Simulation summary

crystal & system & method & remark & result \\
\hline
a free-standing (100) film of 6 cation layers cut from polar orthorhombic (Pca21) Hf0.5Zr0.5O2 & polar axis c, Hf and Zr in alternate planes, 1×2 cell, bare, doped with 2 N for O and 1 O vacancy per 51 Å² cell, dopants in the second cation layer at the face with the lower vacuum level before doping & r²SCAN+rVV10 & not checked against measurements; the k-mesh can miss a band edge & ionisation energy (face with the higher vacuum level before doping) 7.36 eV; ionisation energy (face with the lower vacuum level before doping) 7.36 eV; electron affinity (face with the higher vacuum level before doping) 3.43 eV; electron affinity (face with the lower vacuum level before doping) 3.44 eV; calculated VBM–CBM gap (counting any surface states) 3.9 eV \\
Pbcn HfO2 (100) slab in vacuum (6 cation layers) & indexed with a = 4.9 Å, b = 5.7 Å, c = 5.2 Å, clean slab biaxially strained by -1.5% & r²SCAN+rVV10 & not checked against measurements; the k-mesh can miss a band edge & ionisation energy (mean of both faces) 7.61 eV; depth of the conduction band minimum below the vacuum level, averaged over both faces 3.22 eV; calculated VBM–CBM gap (counting any surface states) 4.4 eV \\
isolated slab with 6 metal-atom layers built from bulk ferroelectric Pca21 ZrO2 in the (001) orientation & bulk P ∥ c, 1 NH3/face taken up in a 27 Å² cell, P+ and P− faces as cut & one-shot HSE06 on r²SCAN+rVV10 orbitals and geometries & not checked against measurements; the film left that phase as it relaxed, and what it became depends on the search; sensitive to the arrangement of H; the k-mesh can miss a band edge & ionization energy I at the face with positive polarization charge 6.22 eV; E_vac − E_VBM at the negative polar surface 6.22 eV; P+ surface electron affinity 1.15 eV; electron affinity of the negative polar surface 1.15 eV; calculated VBM–CBM gap (counting any surface states) 5.1 eV \\